Computed values

DFT-PBEsol predicts that the (0 1 0) face of thenardite (Na2SO4) (Fddd, orthorhombic) (7.3 Å film) has a surface energy per unit area of 0.4 J m-2.
DFT-PBEsol predicts that the (1 0 0) face of orthorhombic Zn3S2Se (Imm2, orthorhombic) (9.6 Å film) has a surface energy per unit area of 0.5 J m-2.
DFT-PBEsol gives the (0 1 0) face of monoclinic TiSiN2O (Cc, monoclinic) (5.8 Å film) a surface energy per unit area of 1.6 J m-2.
DFT-PBE gives the (1 0 0) face of monoclinic ordered Hf0.5Ti0.5O2 (C2/m, monoclinic) (18.3 Å film) a surface energy per unit area of 1.4 J m-2.
MACE-MPA-0 (machine-learned potential) predicts that the (11-20) face of rhombohedral GaAg2Ba (R-3m, rhombohedral) (4.6 Å film) has a surface energy per unit area of 0.6 J m-2.
PET-OMAD-S (machine-learned potential) predicts that the (0001) face of hexagonal close-packed Lu (10.9 Å film) has a surface energy per unit area of 1.2 J m-2.
PET-OMat-S (machine-learned potential) predicts that the (0 0 1) face of monoclinic ordered RuGe0.5Si0.5 (P2_1, monoclinic) (9.7 Å film) has a surface energy per unit area of 2.0 J m-2.
DFT-r2SCAN predicts that the (11-20) surface of Cd2SeTe (P3m1) (6.8 Å film) (remark: doubtful: it includes the strain energy of another functional's geometry) has a surface energy per unit area of 0.3 J m-2.
AM05 gives the (0 1 0) face of monoclinic ordered Ga0.75Al0.25As (Cm, monoclinic) (4.1 Å film) (remark: doubtful: it includes the strain energy of another functional's geometry) a surface energy per unit area of 0.5 J m-2.
RPBE gives the (11-20) face of ferroelectric TaLiO3 (R3c, rhombohedral) (5.1 Å film) a surface energy per unit area of 0.8 J m-2.
WC gives the (10-10) face of hexagonal BiMn (P6_3/mmc, hexagonal) (3.7 Å film) a surface energy per unit area of 0.8 J m-2.
DFT-PBEsol predicts that the (11-20) face of CuPt-ordered In0.5Al0.5P (R3m, rhombohedral) (8.0 Å film) has a surface energy per unit area of 0.8 J m-2.